Computed values

rhombohedral ordered Ba2Si0.5Ge0.5 (space group R-3m), neutral Ba vacancy (next to 3 Ge and 1 Si), supercell of 24 atoms | r²SCAN (remark: doubtful: the moment doesn't fit the electron count, so bands are partly filled on this k-mesh) | net spin moment of the cell: 0.663 μB | largest spin moment on one atom: 0.072 μB
tetragonal Bi2O2Se (space group I4/mmm), Ru replacing Bi, 10% Ru-doped | GAM | net spin moment of the cell: 1 μB | largest spin moment on one atom: 0.950 μB
tetragonal FeIn2O4 (space group I4_1/amd), neutral Fe vacancy, supercell of 28 atoms | HISS | net spin moment of the cell: 14 μB | largest spin moment on one atom: 4.095 μB
K3InCl6 (space group R-3), neutral Cl vacancy, 30-atom cell | GGA-PBEsol | net spin moment of the cell: 1 μB | largest spin moment on one atom: 0.285 μB
In3AlSe6 (space group Cm), P substituting for Se (site 2 of 6), 1 in 18 | rVV10 | net spin moment of the cell: 1 μB | largest spin moment on one atom: 0.465 μB
BaPbI, neutral I vacancy in a sheet, supercell of 24 atoms | HSE (remark: doubtful) | net spin moment of the cell: 1 μB
In2Al2PAs3 (space group P-4m2), Sn substituting for P, 1 in 4 | GGA-PBEsol (remark: doubtful: the k-mesh, or the interpolation on it, may be too coarse) | net spin moment of the cell: 0.247 μB | largest spin moment on one atom: 0.050 μB
rhombohedral La3YO6 (space group R-3), P replacing O (site 1 of 2), 1 of 24 replaced | MS0 | net spin moment of the cell: 1 μB | largest spin moment on one atom: 0.325 μB
trigonal Na2SnF6 (space group P-31m), O replacing F, 1 of 36 replaced | r²SCAN | net spin moment of the cell: 1 μB | largest spin moment on one atom: 0.873 μB
monoclinic Ni2Mn3O8 (space group C2/m), Sb replacing Ni, 1 of 8 replaced | r²SCAN | net spin moment of the cell: 23 μB | largest spin moment on one atom: 2.900 μB
CdI2, Te substituting for I in a sheet, 1 in 24 | LDA | net spin moment of the cell: 1 μB | largest spin moment on one atom: 0.434 μB
hexagonal GaS, Ru replacing Ga, 1 of 16 replaced | rev-vdW-DF2 (remark: doubtful) | net spin moment of the cell: 0.034 μB | largest spin moment on one atom: 0.034 μB
trigonal TiPt4Se5Te5 (space group P3m1), P replacing Te (site 2 of 5), 6.67% P-doped | rVV10 (remark: doubtful) | net spin moment of the cell: 0.632 μB
cubic Hg3S2F2 (space group I2_13), O replacing F, 25% O-doped | WC | net spin moment of the cell: 1 μB | largest spin moment on one atom: 0.530 μB
rhombohedral Cs3Rb2CuSb2 (space group R-3m), neutral Cs vacancy (next to 4 Cs, 3 Cu, 4 Rb and 3 Sb), supercell of 32 atoms | Hartree-Fock | net spin moment of the cell: 1 μB | largest spin moment on one atom: 0.254 μB
orthorhombic Ag2SiS3 (space group Cmc2_1), Fe replacing Si, 1 of 6 replaced | r²SCAN (remark: doubtful: the moment doesn't fit the electron count, so bands are partly filled on this k-mesh) | net spin moment of the cell: 4.423 μB | largest spin moment on one atom: 3.488 μB
monoclinic Ba2LuBiO6 (space group C2/m), Ge replacing Bi, 1 of 4 replaced | GGA-PBEsol | net spin moment of the cell: 1 μB | largest spin moment on one atom: 0.128 μB
tetragonal ordered Mg0.5Cd0.25Zn0.25O (space group I-42m), Cu replacing Cd, 1 of 8 replaced | GAM | net spin moment of the cell: 1 μB | largest spin moment on one atom: 0.512 μB
Li2InGaSe4 (space group I-4), Pb substituting for Ga, 1 in 5 | GGA-PBEsol | net spin moment of the cell: 1 μB | largest spin moment on one atom: 0.130 μB
La2NiRuO6 (space group P21/c), Sb substituting for Ni, 1 in 4 | BEEF-vdW (remark: doubtful: the moment doesn't fit the electron count, so bands are partly filled on this k-mesh) | net spin moment of the cell: 8.384 μB | largest spin moment on one atom: 1.454 μB
cubic Mg4P6N12S (space group I-43m), Ag replacing Mg, 25% Ag-doped | v2-sregTM | net spin moment of the cell: 0.973 μB | largest spin moment on one atom: 0.264 μB
trigonal ZrSn4S4Se6 (space group P3m1), neutral Se vacancy (site 5 of 6), supercell of 45 atoms | r2SCAN+rVV10 (remark: doubtful: the moment doesn't fit the electron count, so bands are partly filled on this k-mesh) | net spin moment of the cell: 1.751 μB | largest spin moment on one atom: 0.309 μB
tetragonal AgH4WNS4 (space group I-4), Se replacing N, 1 of 4 replaced | r2SCAN+D3(BJ) | net spin moment of the cell: 1 μB | largest spin moment on one atom: 0.523 μB
rhombohedral LaHCl2 (space group R3m), neutral La vacancy, supercell of 28 atoms | rVV10 | net spin moment of the cell: 1 μB
rhombohedral Ba2AuP (space group R-3m), neutral P vacancy, supercell of 28 atoms | LDA (remark: doubtful: the moment doesn't fit the electron count, so bands are partly filled on this k-mesh) | net spin moment of the cell: 0.774 μB | largest spin moment on one atom: 0.007 μB
Li3PS4 (space group Pmn21), I substituting for S (site 2 of 3), 1 in 16 | GGA-PBEsol | net spin moment of the cell: 1 μB | largest spin moment on one atom: 0.234 μB
α-SrSiO3, Ge replacing O (site 4 of 5), 1 of 18 replaced | WC | net spin moment of the cell: 2 μB | largest spin moment on one atom: 1.179 μB
tetragonal BaMgO2 (space group P4/nmm), H replacing O (6-fold site), 1 of 16 replaced | r²SCAN (remark: doubtful) | net spin moment of the cell: 0.082 μB | largest spin moment on one atom: 0.004 μB
orthorhombic BaTiO3 (space group C222_1), Ca replacing Ti (site 1 of 2), 1 of 6 replaced | r2SCAN+rVV10 (remark: doubtful) | net spin moment of the cell: 2 μB | largest spin moment on one atom: 0.496 μB
trigonal ZrSnPt2S8 (space group P3m1), neutral interstitial Li atom, supercell of 36 atoms | revTPSS (remark: doubtful) | net spin moment of the cell: 0.250 μB | largest spin moment on one atom: 0.039 μB
trigonal Mg3NbCo8 (space group P3m1), neutral Mg vacancy (next to 12 Co, 1 Mg and 3 Nb), supercell of 36 atoms | GGA-PBEsol (remark: doubtful) | net spin moment of the cell: 25.41 μB
MnCr2TiSe6 (space group R3), Sn substituting for Cr (site 1 of 2), 1 in 6 | r²SCAN (remark: doubtful: the moment doesn't fit the electron count, so bands are partly filled on this k-mesh) | net spin moment of the cell: 0.880 μB | largest spin moment on one atom: 4.279 μB